Formula	Symmetry	Case	Functional	Remark	Surface energy [J/m2]
(112̄0) hexagonal FeCoPt surface	P6̄m2	film thickness 8.2 Å	AM05	doubtful: it includes the strain energy of another functional's geometry	2.42
(010) monoclinic LaPdAuSn₂ surface	P2₁/m	film thickness 6.9 Å	hybrid DFT (HSE06)	doubtful: it includes the strain energy of another functional's geometry	1.01
(100) monoclinic SrGeV₂O₈ surface	C2/m	film thickness 8.4 Å	PET-OMAD-S (machine-learned potential)	-	1.74
(110) monoclinic Sr₂P₂O₇ surface	C2/m	film thickness 17.0 Å	vdW-DF-C09	doubtful: it includes the strain energy of another functional's geometry	0.73
(101) tetragonal HfTa₄Si₃ surface	I4/mcm	film thickness 11.3 Å	r²SCAN+SOC	doubtful: it includes the strain energy of another functional's geometry	2.09
(100) tetragonal BaAu₂InBi surface	I4̄m2	film thickness 4.7 Å	PET-OMat-S (machine-learned potential)	-	0.47
(010) orthorhombic HfPdSi₂ surface	Pmc2₁	film thickness 13.9 Å	hybrid DFT (HSE06)	doubtful: it includes the strain energy of another functional's geometry	2.56
(100) monoclinic BaSr₄Ca₈ surface	C2/m	film thickness 6.3 Å	DFT (r2SCAN)	-	0.50
(101) tetragonal FeIn₂Se₄ surface	I4̄2m	film thickness 10.3 Å	DFT-PBEsol	-	0.45
(100) tetragonal TaMnPt₂ surface	I4/mmm	film thickness 7.7 Å	BEEF-vdW	doubtful: it includes the strain energy of another functional's geometry	2.27
(110) tetragonal HfZrAuAg surface	P4mm	film thickness 7.3 Å	HSEsol	doubtful: it includes the strain energy of another functional's geometry	1.82
Bi2SSe2	Pnma	(001) surface, 11.2 Å film	PET-OMAD-S (machine-learned potential)	-	0.30
(112̄0) rhombohedral In₃Ga₂PSb₄ surface	R3m	film thickness 8.8 Å	DFT-PBEsol	-	0.36
(110) orthorhombic Au₃In₃Sn₂ surface	Pmm2	film thickness 9.5 Å	hybrid DFT (HSE06)	doubtful: it includes the strain energy of another functional's geometry	0.38
(100) monoclinic InGa₃Al₂As₆ surface	C2	film thickness 6.1 Å	r²SCAN+D3(BJ)-ATM	doubtful: it includes the strain energy of another functional's geometry	0.92
(112̄0) hexagonal TaVB₄ surface	P6/mmm	film thickness 7.6 Å	DFT-PBEsol	-	3.10
(110) tetragonal PdAuSn surface	I4mm	film thickness 7.5 Å	DFT-PBEsol	-	0.70
(101̄0) hexagonal Zr₃Co₂PtAl₃ surface	P6̄2m	film thickness 12.0 Å	DFT (r2SCAN)	-	2.26
Y6FeSn2	P-62m	(10-10) surface, 13.9 Å film	vdW-DF2	doubtful: it includes the strain energy of another functional's geometry	0.98
Co5Si	P4/mmm	(110) surface, 7.3 Å film	DFT (r2SCAN)	doubtful: it includes the strain energy of another functional's geometry	2.14
(110) cubic MgPtAs surface	F4̄3m	film thickness 8.6 Å	PET-OMat-S (machine-learned potential)	-	0.79
NbPd2	I4/mmm	(110) surface, 4.7 Å film	SevenNet-l3i5 (machine-learned potential)	-	1.17
Ca2MgO3	Immm	(001) surface, 19.5 Å film	HSEsol	doubtful: it includes the strain energy of another functional's geometry	1.61
Zr2TaSi2	P4/mbm	(100) surface, 13.7 Å film	PET-OMAD-S (machine-learned potential)	-	2.54
Mg2Ag3In	Cmmm	(010) surface, 20.8 Å film	DFT (r2SCAN)	-	0.73
(001) orthorhombic CaMgIn surface	Pnma	film thickness 8.7 Å	SCAN+rVV10	doubtful: it includes the strain energy of another functional's geometry	0.92
Au2Ag3	R-3m	(10-11) surface, 9.9 Å film	DFT (LDA)	doubtful: it includes the strain energy of another functional's geometry	1.34
(001) monoclinic UPb₂TeO₈ surface	P2₁/c	film thickness 11.9 Å	DFT (r2SCAN)	-	0.64
(100) orthorhombic Sc₂SbSe surface	Pnma	film thickness 10.2 Å	hybrid DFT (HSE06)	doubtful: it includes the strain energy of another functional's geometry	1.21
(110) tetragonal ordered In₀.₅Ga₀.₅Bi surface	I4̄2d	film thickness 9.2 Å	DFT (r2SCAN)	-	0.35
(010) monoclinic HfGeN₂O surface	Cc	film thickness 6.2 Å	MACE-MPA-0 (machine-learned potential)	doubtful: the cells may differ in a second way, such as a distortion that only some of them made, so their differences needn't come from the stated change	1.03
CaAuCuGe2	I-4m2	(100) surface, 8.5 Å film	DFT-PBEsol	-	1.00